Task: estimate the r2SCAN result for a V_N–F pair near the Si3N4/GaN heterointerface on the polar faces (6.0 Å into the GaN from interface 2, the N face, (000-1), of GaN against Si3N4) (remark: one site in one model; not checked against measurements).
Answer: F passivation (binding) energy vs. interstitial F at 4.9 Å depth in GaN, EF − E_VBM = 0 in GaN, positive if bound 5.71 eV, Eb (positive = bound) vs. F_i at 4.9 Å depth in GaN, EF = (EV + EC)/2 of GaN 4.26 eV and binding energy (positive if bound) relative to interstitial F 4.9 Å into the GaN, Fermi level at the CBM of GaN 2.58 eV